Simulation summary

crystal  space group  case  theory  result
C54 Si2Ti  -  -  r2SCAN meta-GGA  electronic density of states near the Fermi level (within about 0.2 eV) 0.342 states/eV per atom
FeB-type YNi  Pnma  (001) surface, 5.4 Å film  r2SCAN meta-GGA  electronic density of states near the Fermi level (within about 0.2 eV) 0.516 states/eV per atom
Cu3Au-type Ni3Pt  -  -  DFT (PBEsol)  electronic density of states near the Fermi level (within about 0.2 eV) 1.627 states/eV per atom; DOS spin polarization near EF -64.31 %; highest spin magnetic moment among all atomic sites 0.679 μ_B
rocksalt PSn  Fm-3m  (001) surface plane, 16.8 Å thick  DFT (PBE)  electronic density of states near the Fermi level (within about 0.2 eV) 0.488 states/eV per atom
Co3Cu2Ni  C2/m  (100) surface plane, 4.1 Å thick  DFT-LDA  electronic density of states near the Fermi level (within about 0.2 eV) 1.301 states/eV per atom; DOS spin polarization near EF -73.13 %; highest spin magnetic moment among all atomic sites 1.615 μ_B
AlCuTa2  Pmmm  -  LDA (VWN)  electronic density of states near the Fermi level (within about 0.2 eV) 0.541 states/eV per atom; mean Fermi velocity ⟨vF⟩ 3.816 10⁵ m/s
Ga3Zr  I4/mmm  (100) surface plane, 9.7 Å thick  DFT (PBE)  electronic density of states near the Fermi level (within about 0.2 eV) 0.614 states/eV per atom
N3Ta2Zr  P-62m  (10-10) surface plane, 13.7 Å thick  optB88-vdW  electronic density of states near the Fermi level (within about 0.2 eV) 0.357 states/eV per atom